{"formula": "clean TiN(100)", "case": "reaction OctSH → C8H17S* + H* (by S-H scission, with the H going to the surface's N; OctSH = 1-octanethiol), 1.78 nm² cell", "xc": "r2SCAN+rVV10", "Bader charge of the reacting Ti atom at the transition state [e]": 1.85, "Bader charge of the reacting N atom at the transition state [e]": -1.75, "Bader charge of the reacting S atom at the transition state [e]": -0.43, "Bader charge of the reacting H atom at the transition state [e]": 0.28}